Ba2SrZn2Ga2 [R-3m, no. 166] by r²SCAN+rVV10 => layer strain upon isolation from the bulk -0.3 %, center-to-center distance between adjacent layers in the bulk 12.46 Å, closest atomic contact between neighboring layers 4.80 Å
GaSnTe [R-3m, no. 166] by r²SCAN+rVV10 => layer strain upon isolation from the bulk -0.2 %, center-to-center distance between adjacent layers in the bulk 12.06 Å, closest atomic contact between neighboring layers 4.23 Å
BaSrPdCu [R3m, no. 160] by r²SCAN+rVV10 => layer strain upon isolation from the bulk 0.5 %, center-to-center distance between adjacent layers in the bulk 8.00 Å, closest atomic contact between neighboring layers 4.75 Å
Rh2TiTe3 [P21/m, no. 11] by r²SCAN+rVV10 => layer strain upon isolation from the bulk 0.0 %, center-to-center distance between adjacent layers in the bulk 6.55 Å, closest atomic contact between neighboring layers 3.62 Å
Ca4Te3 [R-3m] by r²SCAN+rVV10 => layer strain upon isolation from the bulk -0.7 %, center-to-center distance between adjacent layers in the bulk 14.36 Å, closest atomic contact between neighboring layers 4.07 Å
Sc3OCl7 [P3m1, no. 156] by r²SCAN+rVV10 => layer strain upon isolation from the bulk 0.0 %, center-to-center distance between adjacent layers in the bulk 5.83 Å, closest atomic contact between neighboring layers 3.61 Å
Mg2P2Se6 [R-3, no. 148] by r²SCAN+rVV10 => layer strain upon isolation from the bulk 0.0 %, center-to-center distance between adjacent layers in the bulk 6.74 Å, closest atomic contact between neighboring layers 3.94 Å
Mg2Ga2S5 [P-3m1, no. 164] by r²SCAN+rVV10 => layer strain upon isolation from the bulk 0.0 %, center-to-center distance between adjacent layers in the bulk 15.21 Å, closest atomic contact between neighboring layers 3.82 Å
Sn3Te4 [C2/m, no. 12] by r²SCAN+rVV10 => layer strain upon isolation from the bulk -0.2 %, center-to-center distance between adjacent layers in the bulk 14.02 Å, closest atomic contact between neighboring layers 3.86 Å
BaBi2As2 [R-3m, no. 166] by r²SCAN+rVV10 => layer strain upon isolation from the bulk -2.0 %, center-to-center distance between adjacent layers in the bulk 8.42 Å, closest atomic contact between neighboring layers 3.52 Å
La2GeBrCl [P3m1, no. 156] by r²SCAN+rVV10 => layer strain upon isolation from the bulk -0.8 %, center-to-center distance between adjacent layers in the bulk 9.28 Å, closest atomic contact between neighboring layers 3.68 Å
Ba2Rh2GeSi [P4mm] by r²SCAN+rVV10 => layer strain upon isolation from the bulk 0.0 %, center-to-center distance between adjacent layers in the bulk 9.77 Å, closest atomic contact between neighboring layers 4.97 Å
Ba2MgCu2 [R-3m, no. 166] by r²SCAN+rVV10 => layer strain upon isolation from the bulk 1.4 %, center-to-center distance between adjacent layers in the bulk 9.54 Å, closest atomic contact between neighboring layers 4.16 Å
Sr2IrAl [R3m, no. 160] by r²SCAN+rVV10 => layer strain upon isolation from the bulk 1.4 %, center-to-center distance between adjacent layers in the bulk 8.29 Å, closest atomic contact between neighboring layers 4.68 Å
SrCaIrZn [R3m, no. 160] by r²SCAN+rVV10 => layer strain upon isolation from the bulk 0.6 %, center-to-center distance between adjacent layers in the bulk 7.47 Å, closest atomic contact between neighboring layers 4.45 Å
tantalum diselenide [P63mc, no. 186] by r²SCAN+rVV10 => layer strain upon isolation from the bulk 0.2 %, center-to-center distance between adjacent layers in the bulk 6.38 Å, closest atomic contact between neighboring layers 3.70 Å
sodium hexachlorotitanate [R-3, no. 148] by r²SCAN+rVV10 => layer strain upon isolation from the bulk 0.2 %, center-to-center distance between adjacent layers in the bulk 5.56 Å, closest atomic contact between neighboring layers 3.62 Å
RhAsCl2 [P3m1, no. 156] by r²SCAN+rVV10 => layer strain upon isolation from the bulk 0.0 %, center-to-center distance between adjacent layers in the bulk 7.64 Å, closest atomic contact between neighboring layers 3.56 Å
gallium bismuthide [P4/nmm, no. 129] by r²SCAN+rVV10 => layer strain upon isolation from the bulk -0.2 %, center-to-center distance between adjacent layers in the bulk 6.82 Å, closest atomic contact between neighboring layers 3.95 Å
Nb3Te2 [I4/mmm, no. 139] by r²SCAN+rVV10 => layer strain upon isolation from the bulk 0.0 %, center-to-center distance between adjacent layers in the bulk 9.19 Å, closest atomic contact between neighboring layers 4.07 Å
TlSrTeBr [R3m, no. 160] by r²SCAN+rVV10 => layer strain upon isolation from the bulk -1.1 %, center-to-center distance between adjacent layers in the bulk 7.97 Å, closest atomic contact between neighboring layers 3.72 Å
MgAsS3 [C2/m, no. 12] by r²SCAN+rVV10 => layer strain upon isolation from the bulk 0.0 %, center-to-center distance between adjacent layers in the bulk 6.57 Å, closest atomic contact between neighboring layers 3.72 Å
CrTiV2O10 [P-4m2, no. 115] by r²SCAN+rVV10 => layer strain upon isolation from the bulk -0.8 %, center-to-center distance between adjacent layers in the bulk 4.12 Å, closest atomic contact between neighboring layers 2.54 Å
CeP2O6F2 [P-3m1, no. 164] by r²SCAN+rVV10 => layer strain upon isolation from the bulk -1.0 %, center-to-center distance between adjacent layers in the bulk 5.22 Å, closest atomic contact between neighboring layers 3.02 Å
Zr2Se3S3 [Pm] by r²SCAN+rVV10 => layer strain upon isolation from the bulk 0.0 %, center-to-center distance between adjacent layers in the bulk 9.25 Å, closest atomic contact between neighboring layers 3.66 Å
Tl2HfI5Br [I4mm] by r²SCAN+rVV10 => layer strain upon isolation from the bulk 0.9 %, center-to-center distance between adjacent layers in the bulk 5.43 Å, closest atomic contact between neighboring layers 3.91 Å
SrIrSi [P4/nmm, no. 129] by r²SCAN+rVV10 => layer strain upon isolation from the bulk -0.2 %, center-to-center distance between adjacent layers in the bulk 8.64 Å, closest atomic contact between neighboring layers 4.40 Å
LaAuTeS [R-3m] by r²SCAN+rVV10 => layer strain upon isolation from the bulk -0.4 %, center-to-center distance between adjacent layers in the bulk 12.00 Å, closest atomic contact between neighboring layers 3.66 Å
V2Mo2O11 [R-3m, no. 166] by r²SCAN+rVV10 => layer strain upon isolation from the bulk 0.6 %, center-to-center distance between adjacent layers in the bulk 8.15 Å, closest atomic contact between neighboring layers 3.11 Å
RhSb3S8 [R-3m] by r²SCAN+rVV10 => layer strain upon isolation from the bulk -0.2 %, center-to-center distance between adjacent layers in the bulk 5.79 Å, closest atomic contact between neighboring layers 3.43 Å
Ti3Te2 [I4/mmm, no. 139] by r²SCAN+rVV10 => layer strain upon isolation from the bulk 0.0 %, center-to-center distance between adjacent layers in the bulk 8.88 Å, closest atomic contact between neighboring layers 4.06 Å
Zr5P2Te4 [R-3m] by r²SCAN+rVV10 => layer strain upon isolation from the bulk 0.0 %, center-to-center distance between adjacent layers in the bulk 20.53 Å, closest atomic contact between neighboring layers 3.97 Å